Computed values

formula & symmetry & case & theory & remark & substitution energy E_sub [eV] \\
\hline
NbRh & P4/mmm & substitutional titanium impurity at the niobium site (TiNb), 1 in 16 & r2SCAN+SOC & doubtful & -0.54 \\
K7NbAs4 & Pmn21 & Ca substituting for K (3-fold site), 1 in 14 & PET-OMat-S (machine-learned potential) & - & -0.35 \\
MoNiAl10 & R-3 & substitutional cobalt impurity at the nickel site (CoNi), 1 in 4 & PBEsol & - & -0.17 \\
LaZnC & C2/m & Al substituting for Zn, 1 in 8 & SevenNet-0 (machine-learned potential) & - & -0.24 \\
Ba2Pd6BAs & R-3m & substitutional carbon impurity at the boron site (CB), 1 in 4 & SevenNet-0 (machine-learned potential) & - & 1.73 \\
Fe3Ge & Fm-3m & Zn substituting for Ge, 1 in 8 & r2SCAN & doubtful & 0.31 \\
YRhSb & F-43m & substitutional lutetium impurity at the yttrium site (LuY), 1 in 8 & HSE06 & doubtful: it includes the strain energy of another functional's geometry & 0.09 \\
MgPt3O6 & Cmmm & Sc substituting for Mg, 1 in 4 & r2SCAN+rVV10 & - & -1.92 \\
Sn2GeTe4 & P-1 & substitutional aluminum impurity at the tin site (AlSn), 1 in 10 & r2SCAN & - & -0.42 \\
BaIrNiCu & R3m & Co substituting for Ir, 1 in 8 & r2SCAN & - & 0.78 \\
FePt2Ni & P4/mmm & substitutional cadmium impurity at the iron site (CdFe), 1 in 8 & PBEsol & - & 0.05 \\
Ba2SrPd4Bi3 & C222 & Cd substituting for Bi (5-fold site), 1 in 9 & PBEsol & - & 0.78 \\
Pd3Ni & C2/m & substitutional cobalt impurity at the nickel site (CoNi), 1 in 8 & PET-OMat-S (machine-learned potential) & - & 0.01 \\
1T-HfSe2 & P-3m1 & substitutional iodine impurity at the selenium site (ISe), 1 in 18 & LDA & doubtful: it includes the strain energy of another functional's geometry & 0.00 \\
Ag2ZnSiO4 & Pc & substitutional chromium impurity at the silicon site (CrSi), 1 in 4 & r2SCAN+rVV10 & - & 3.30 \\
Pb3Zr2TiO9 & Amm2 & Ta substituting for Zr, 1 in 4 & OFR2 & doubtful: it includes the strain energy of another functional's geometry & 1.95 \\
Hf3GeO8 & I-42m & substitutional gallium impurity at the germanium site (GaGe), 1 in 4 & PBEsol & - & 1.82 \\
β-Li3TaO4 & - & substitutional cobalt impurity at the lithium site (CoLi) (site 3 of 3), 1 in 12 & r2SCAN+rVV10 & doubtful: it includes the strain energy of another functional's geometry & 3.44 \\
ordered LiCl0.75Br0.25 & Pm-3m & substitutional mercury impurity at the lithium site (HgLi) (next to 6 Cl), 1 in 16 & PBEsol & - & 4.03 \\
V2Ru3Ir3 & P-6m2 & substitutional copper impurity at the iridium site (Cu_Ir), 1 in 9 & PBEsol & - & 1.09 \\
CaAgBi & Cmc2_1 & substitutional platinum impurity at the silver site (PtAg), 1 in 8 & PET-OMAD-S (machine-learned potential) & - & -0.31 \\
Y2RuFeSi2 & P-4m2 & Ge substituting for Si, 1 in 8 & r2SCAN+SOC & doubtful: it includes the strain energy of another functional's geometry & 0.34 \\
Mg2Ir5AlB2 & P4/mbm & substitutional cobalt impurity at the iridium site (CoIr) (4-fold site), 1 in 20 & HSE06 & doubtful: it includes the strain energy of another functional's geometry & 1.05 \\
Ti3Pd5 & P4/mmm & substitutional arsenic impurity at the titanium site (AsTi) (next to 10 Pd and 4 Ti), 1 in 12 & PBEsol & - & 1.30 \\
Ag3Sn & Pm-3m & substitutional gold impurity at the silver site (AuAg), 1 in 24 & PET-OMat-S (machine-learned potential) & - & -0.18 \\
Pa3As4 & I-43d & substitutional tin impurity at the arsenic site (SnAs), 1 in 16 & mBEEF & doubtful: it includes the strain energy of another functional's geometry & 1.86 \\
cuprokalininite (CuCr2S4) & - & substitutional aluminum impurity at the copper site (AlCu), 1 in 4 & MACE-MPA-0 (machine-learned potential) & - & -1.95 \\
NbPt12Zn3 & P4/mmm & substitutional aluminum impurity at the platinum site (AlPt) (site 1 of 5), 1 in 24 & N12 & doubtful: it includes the strain energy of another functional's geometry & -0.27 \\
C40 TaSi2 & P6422 & La substituting for Ta, 1 in 18 & r2SCAN & - & 4.09 \\
Si2C & I4_1/amd & substitutional nitrogen impurity at the carbon site (NC), 1 in 10 & HSE06 & - & 0.37 \\
Co2AuSe4 & I4_1/amd & substitutional tellurium impurity at the selenium site (TeSe), 1 in 16 & PET-OMat-S (machine-learned potential) & - & 0.23 \\
TaC & P6_3/mmc & substitutional zirconium impurity at the tantalum site (ZrTa), 1 in 18 & MACE-MPA-0 (machine-learned potential) & - & 0.24 \\